{"formula": "bimolecular surface step from Al(N(CH₃)₂)3* + TaCl₅* to Al(N(CH₃)₂)3Cl* + TaCl₄* on Al₃Ta(110) terminated by Al atoms", "xc": "harmonic transition-state theory on RPBE//rev-vdW-DF2", "log10 of the forward rate constant in site⁻¹ s⁻¹ at 200 °C and unit coverages": -0.4, "log10 of the forward rate constant in site⁻¹ s⁻¹ at 300 °C and unit coverages": 2.0, "log10 of the forward rate constant in site⁻¹ s⁻¹ at 400 °C and unit coverages": 3.7}
{"formula": "dissociation step *CH₃N(C)CH₂C → *CH₃NC + *CH₂C on the (110) facet of CoAl terminated by both Al and Co", "xc": "harmonic transition-state theory on r²SCAN+rVV10//rev-vdW-DF2", "remark": "the same calculation in rev-vdW-DF2 missed its lab check on barriers; the energy of spin polarization is rev-vdW-DF2's; the slab's lower magnetic state isn't used", "decadic logarithm of the forward rate coefficient in s⁻¹ at 200 °C": 2.8, "decadic logarithm of the forward rate coefficient in s⁻¹ at 300 °C": 4.9, "decadic logarithm of the forward rate coefficient in s⁻¹ at 400 °C": 6.3, "300 °C reverse rate constant per site at unit coverages, log10(k/s⁻¹)": 0.1}
{"formula": "elementary step Zn(C₂H₅)₂F* + * → Zn(C₂H₅)F* + C₂H₅* on Ru(0001)", "xc": "harmonic transition-state theory on RPBE//rev-vdW-DF2", "decadic logarithm of the forward rate coefficient in s⁻¹ at 200 °C": 13.0, "decadic logarithm of the forward rate coefficient in s⁻¹ at 300 °C": 13.0, "decadic logarithm of the forward rate coefficient in s⁻¹ at 400 °C": 12.9, "300 °C reverse rate constant per site at unit coverages, log10(k/s⁻¹)": 4.2}
{"formula": "CH₃CH₂CH₂CH₂* dissociation to CH₃CH₂CH₂CH* + H* at the (111) surface of nickel", "xc": "harmonic transition-state theory on r²SCAN+rVV10//rev-vdW-DF2", "remark": "the same calculation in rev-vdW-DF2 missed its lab check on barriers", "decadic logarithm of the forward rate coefficient in s⁻¹ at 200 °C": 8.5, "decadic logarithm of the forward rate coefficient in s⁻¹ at 300 °C": 9.3, "decadic logarithm of the forward rate coefficient in s⁻¹ at 400 °C": 9.9, "300 °C reverse rate constant per site at unit coverages, log10(k/s⁻¹)": 7.6}
{"formula": "the reaction PF3* → PF2* + F* on Al-terminated RuAl(100)", "xc": "harmonic transition-state theory on r²SCAN+rVV10//rev-vdW-DF2", "remark": "the same calculation in rev-vdW-DF2 missed its lab check on barriers; an adsorbate has partly split; the saddle has no imaginary mode on a rigid slab", "decadic logarithm of the forward rate coefficient in s⁻¹ at 200 °C": 11.9, "decadic logarithm of the forward rate coefficient in s⁻¹ at 300 °C": 11.9, "decadic logarithm of the forward rate coefficient in s⁻¹ at 400 °C": 12.0}
{"formula": "reaction Ta(N(CH3)2)4(NH)* → Ta(N(CH3)2)4* + NH* on N-terminated ε-TaN(10-11)", "xc": "harmonic transition-state theory on rev-vdW-DF2", "remark": "this method missed its lab check on barriers; no saddle was found on the path", "decadic logarithm of the forward rate coefficient in s⁻¹ at 200 °C": 7.8, "decadic logarithm of the forward rate coefficient in s⁻¹ at 300 °C": 8.8, "decadic logarithm of the forward rate coefficient in s⁻¹ at 400 °C": 9.4, "300 °C reverse rate constant per site at unit coverages, log10(k/s⁻¹)": 6.3}
{"formula": "reaction Mo((CH3)3CN)2(N(CH3)2)2* + O* → Mo(CH3C(CH2)(CH3)N)((CH3)3CN)(N(CH3)2)2* + OH* on Mo(110) precovered with 4.6 O per nm²", "case": "cell cross-section 1.75 nm^2", "xc": "harmonic transition-state theory on rev-vdW-DF2", "remark": "this method missed its lab check on clean surfaces' barriers; may be too fast, as any rise to the separated fragments isn't counted", "log10 of the forward rate constant in site⁻¹ s⁻¹ at 200 °C and unit coverages": -6.6, "log10 of the forward rate constant in site⁻¹ s⁻¹ at 300 °C and unit coverages": -3.3, "log10 of the forward rate constant in site⁻¹ s⁻¹ at 400 °C and unit coverages": -1.0}
{"formula": "the reaction Cu(CH3N(CH3)CH2C(CH3)O)(dmap)* → Cu(dmap)* + CH3N(CH3)CH2C(CH3)O* on Cu(111)", "case": "dmap: 1-dimethylamino-2-propoxide", "xc": "harmonic transition-state theory on rev-vdW-DF2", "remark": "this method missed its lab check on barriers; no saddle was found on the path", "decadic logarithm of the forward rate coefficient in s⁻¹ at 200 °C": 11.6, "decadic logarithm of the forward rate coefficient in s⁻¹ at 300 °C": 11.9, "decadic logarithm of the forward rate coefficient in s⁻¹ at 400 °C": 12.1, "300 °C reverse rate constant per site at unit coverages, log10(k/s⁻¹)": 13.1}